Computed values

Formula & System & Theory & Remark & Adsorption energy (negative if bound) [eV] \\
\hline
SiMe2(NMe2)2 adsorbed on amorphous SiO2 with 4.1 Si-CH3 per nm² & molecular adsorption, coverage 0.69 nm⁻² & r2SCAN+rVV10 & not checked against measurements; one small patch, and a learned potential made the glass & -0.63 \\